When MgRuGa2 in P21/c is calculated with PBEsol+DMFT, the largest local d moment surviving at long times in the paramagnet is 0.079 Bohr magnetons, the maximum short-time (τ = 0) d-shell moment is 1.390 Bohr magnetons and the quasiparticle mass renormalisation is 1.080.
We ran PBEsol+DMFT on a (11-20) film of VO (about 9 Å thick, with S for the outermost O) and found that its largest local d moment surviving at long times in the paramagnet is 0.478 Bohr magnetons, its maximum short-time (τ = 0) d-shell moment is 1.831 Bohr magnetons and its quasiparticle mass renormalisation is 1.663.
We ran PBEsol+DMFT on C_{O} in NiTeO₂ in R-3m (1/16 substitution) and found that its largest local d moment surviving at long times in the paramagnet is 1.855 Bohr magnetons and its maximum short-time (τ = 0) d-shell moment is 1.896 Bohr magnetons.
When TiPt₅P in P4/mmm is calculated with PBEsol+DMFT, the largest local d moment surviving at long times in the paramagnet is 0.209 Bohr magnetons, the maximum short-time (τ = 0) d-shell moment is 1.562 Bohr magnetons and the quasiparticle mass renormalisation is 1.111.